DFT results

PbZn2PI3 (Amm2)
functional: HSE06 with spin-orbit coupling
single-axis share of the spin texture at the conduction band minimum in HSE06: 81 %
HSE06 spin splitting at the conduction band minimum: 51 meV
HSE06+SOC band gap: 1.33 eV
spin splitting at the top of the valence band with the HSE06 hybrid functional: 21 meV
HSE06 conduction-band-edge Rashba constant: 0.73 eV Å
overall single-axis fraction of the CBM spin texture (HSE06): 78 %